According to DFT-HSE06, the sodium interstitial in bixbyite scandia (remark: this charge state isn't settled) has a nearest-neighbour distance d_NN of Na (neighbour: O), charge -1 of 2.19 Å.

At the ωB97M-V//ωB97X-D3(BJ) level, the gas-phase dissociative ionization e⁻ + ZnCl(OH) → Zn(OH)⁺ + Cl + 2 e⁻ (remark: not checked against measurements) shows a thermodynamic threshold (T = 0 K) of 13.14 eV.

According to ωB97M-V/C-PCM//B3LYP-D4, oxidation by aqueous H2O2 of the Si–H bond in SiGe modeled as a Si(GeH3)F2–H cluster (multistep oxidation in 1 M etchant with 3 extra explicit solvent waters) (remark: this method missed its lab check; probably too high, as this functional overestimates saddles with a long O-O bond) has an effective activation Gibbs energy at 25 °C (maximum rise above the lowest preceding minimum, reactants included) of 102.9 kJ mol⁻¹ and a log10(k_Eyring/s⁻¹) per bond at 25 °C with 1 mol/L etchant of -5.2.

At the DFT-r2SCAN level, Ru (P63/mmc) (under a constant hydrostatic tension of 2 GPa, in tension along [2-1-10], other stresses relaxed, stress and strain counted from the hydrostatic state) shows a strain perpendicular to both the pulling direction and [0001] at 1% axial extension of -0.3 %, a strain perpendicular to both the pulling direction and [0001] at 2.5% axial extension of -0.7 %, a strain perpendicular to both the pulling direction and [0001] at 5% axial extension of -1.3 %, a strain perpendicular to both the pulling direction and [0001] at 7.5% axial extension of -1.9 %, a strain perpendicular to both the pulling direction and [0001] at 10% axial extension of -2.6 % and a strain perpendicular to both the pulling direction and [0001] at 12.5% axial extension of -3.4 %.

According to DFT-HSE06, an adatom of Sb on free-standing monolayer 1T-SnSe2 (remark: depends on the cell's size; the carrier is lower when delocalised; such values missed their lab check) has a trap level E_t − E_v (0/−1) of 1.90 eV, a trap depth E_c − E_t (0/−1) of -0.38 eV and a (0/-1) transition level referenced to vacuum of -4.67 eV.

At the DFT-PBEsol level, an adsorbed W monomer at a type-B step (triangular microfacet) on Pt(111) (remark: the same calculation in r2SCAN+rVV10 missed its lab check on metal adatoms; the adatom is metastable, as it's lower once it enters or rearranges the surface) shows an adsorption energy at the step foot, relative to the free atom (negative = bound) of -8.354 eV.

According to DFT-r2SCAN, interstitial F in IrAl (Pm-3m) (under 1 bar of F2, if no compound forms) (remark: not checked against measurements; the real crystal is probably full of vacancies, unlike this ideal one) has a log10 of the fluorine solubility (atoms per host atom) at 100 °C of -30.7, a log10 of the fluorine solubility (atoms per host atom) at 400 °C of -18.7 and a log10 of the fluorine solubility (atoms per host atom) at 800 °C of -13.0.

At the DD-PBE0 on HSE06 geometries level, the nitrogen interstitial next to the nitrogen interstitial in monoclinic hafnia (charge -1, spin 1/2, about Ci symmetry, nucleus: Hf with 7 O at 2.04 to 2.28 Å and 1 N at 2.43 Å, 2.43 Å from the atom with the most spin, mean of 2 alike) shows a net spin within the atom's Voronoi cell of 0.024 electrons.